crystal & space group & method & reaction exothermicity with solid sulfur [eV/atom] \\
\hline
NiPdGe & No. 129 & r2SCAN meta-GGA & 0.55 \\
PdPtSi & No. 189 & r2SCAN meta-GGA & 0.63 \\